Within r²SCAN + one-dimensional multiphonon theory with HSE06 coupling, C on Si's site next to C on Si's site in beta-Si3N4 [P63/m] (net spin 1 μB at charge -1 and 0 μB at charge -2, in a metastable form at charge -2) (remark: one charge is never the lowest (negative U); depends on where the coupling is taken; such values missed their lab check badly, and real capture can be far faster) is found to have a direct non-radiative multiphonon capture cross-section for electrons at room temperature, defect initially in charge state -1 of 1.5e-17 cm².